Task: estimate the scalar-relativistic r²SCAN result for the isolated neutral Ge–Re diatomic system (spin-polarized (unrestricted), lowest state found).
Answer: expectation value of S² at a separation of 1.4 Å 3.76, expectation value of S² at a separation of 1.5 Å 3.79, expectation value of S² at a separation of 1.6 Å 3.78, expectation value of S² at a separation of 1.8 Å 3.80, expectation value of S² at a separation of 2 Å 3.87 and expectation value of S² at a separation of 2.2 Å 4.13

Task: estimate the scalar-relativistic r²SCAN result for the isolated neutral Pt–Hg diatomic system (spin-polarized (unrestricted), lowest state found).
Answer: expectation value of S² at a separation of 1 Å 0.00, expectation value of S² at a separation of 1.1 Å 1.23, expectation value of S² at a separation of 1.2 Å 1.46, expectation value of S² at a separation of 1.3 Å 0.00, expectation value of S² at a separation of 1.4 Å 0.00 and expectation value of S² at a separation of 1.5 Å 0.00

Q: What does scalar-relativistic r²SCAN give for the isolated neutral Nb–Cs diatomic system (spin-polarized (unrestricted), lowest state found)?
A: The expectation value of S² at a separation of 2.4 Å is 12, the expectation value of S² at a separation of 2.6 Å is 12 and the expectation value of S² at a separation of 2.8 Å is 12.

Task: estimate the scalar-relativistic r²SCAN result for the isolated neutral Ni–In diatomic system (spin-polarized (unrestricted), lowest state found).
Answer: expectation value of S² at a separation of 0.7 Å 0.76, expectation value of S² at a separation of 0.8 Å 3.76, expectation value of S² at a separation of 0.9 Å 3.76, expectation value of S² at a separation of 1 Å 3.77, expectation value of S² at a separation of 1.1 Å 3.77 and expectation value of S² at a separation of 1.2 Å 0.79